DFT results

PBE+D3(BJ) gives monoclinic ordered Bi2In0.5Ga0.5SbTe6 (Pm) (remark: doubtful: the cell and its end members may not have kept one structure) an energy of mixing from Bi2InSbTe6 and Bi2GaSbTe6 in the Cm structure of 5.261 meV/atom.